magnesioferrite (magnesium ferrite) was studied in DFT-PBEsol (remark: not the ground state), where its avg. NN distance r_NN equals 1.988 angstrom, its a equals 8.431 angstrom and its average distance between Mg and its 4 nearest neighbours equals 1.973 angstrom. In experiments on it, a = 8.36 Å (spinel, inversion 0.90).
Within PET-OMat-S (machine-learned potential), Ta4NbVC4 (C2/m) is found to have a Hill shear modulus of 133.8 GPa, a Young's modulus (Voigt–Reuss–Hill average) of 340.6 GPa and a polycrystalline Poisson's ratio ν (Hill average) of 0.273.
rhombohedral ordered AlP₀.₂As₀.₈ (R3m) was studied in DFT-PBEsol, where its calculated lowest direct band-gap energy E_dir equals 1.950 eV.
O substituting for C in a sheet of C (1 in 32) was studied in PW91, where its calculated widest band gap in the vicinity of the Fermi level equals 0.572 eV and its calculated occupied-unoccupied gap equals 0.499 eV.
Neutral Se on the S site (next to 3 Sn) in monoclinic SnGeSSe (Pm) (relative to the pure elements, supercell of 32 atoms) was studied in PET-OMat-S (machine-learned potential) (remark: doubtful: it includes the strain energy of another functional's geometry), where its defect formation energy equals 0.10 eV.
the (112̄0) trigonal PbGe surface (P3m1) (5.8 Å thick film) was studied in AM05, where its density of electronic states g(E) within roughly 0.2 eV on either side of the Fermi level equals 0.247 states/eV per atom.
Within SCAN, tetragonal Cs₂Pb₂I₅Br (I4/mmm) (remark: doubtful: the cell and its end members may not have kept one structure) is found to have a mixing energy relative to CsPbBr₃ and CsPbI₃ in the Pm3̄m structure of 3.379 meV atom⁻¹.
the (0 0 1) monoclinic disilver carbonate surface (9.8 Å thick film) was studied in DFT (LDA), where its electron affinity χ equals 5.22 eV.
The (010) surface of Ga2AlAs3 (Imm2) (6.1 Å film) was studied in DFT-PBE, where its valence band maximum below the vacuum level equals 5.22 eV.
Within DFT-PBE, neutral Au on the Sn site in rhombohedral Au₂InSnSb₂ (R3m) (calculated in a cell of 24 atoms) is found to have a density of electronic states g(E) within roughly 0.4 eV on either side of the Fermi level of 0.407 states/eV per atom.
Within LDA (VWN), the (1 1 0) tetragonal ordered Zr₀.₅Ti₀.₅N surface (P4/mmm) (4.4 Å thick film) is found to have a density of electronic states g(E) within roughly 0.2 eV on either side of the Fermi level of 0.538 states/eV per atom.
Within DFT-PBE, the (112̄0) rhombohedral Li₂Zn₂PAs surface (R3m) (4.1 Å thick film) is found to have an avg. NN distance r_NN of 2.428 angstrom, an extent of the slab's atomic coordinates along the surface normal of 2.609 angstrom and a closest atom–atom distance of 2.337 angstrom.
Within DFT-PBE, the (11-20) surface of ScAlN2 (P3m1) (8.3 Å film) is found to have a valence band maximum below the vacuum level of 4.27 eV.
Br on the Te site in tetragonal Li₂Cu₂SeTe (P4mm) (sublattice concentration 1/4) was studied in WC (remark: doubtful: it includes the strain energy of another functional's geometry), where its ΔE_sub equals 0.22 eV.
Within rev-vdW-DF2, a 2D sheet of 3R-molybdenum(IV) selenide (thickness of 3 layers) is found to have a conduction-band effective mass of 0.65 mₑ.
A thin film exposing the (110) face of IrAl (approximately 11 Å thick, with W on the outermost Al sites) was studied in DFT-PBE, where its density of electronic states g(E) within roughly 0.2 eV on either side of the Fermi level equals 0.656 states/eV per atom.